First-principles data

We ran HSE06 on r2SCAN geometries on a Zn atom (bonded to 4 O at 1.93 to 2.11 Å) in low-density amorphous InGaZnO4 (5.53 g/cm³) (defect-free, quenched sample 6) (remark: such values missed their lab check; a learned potential made the glass) and found that its quadrupole coupling C_Q of ⁶⁷Zn is 26.3 MHz.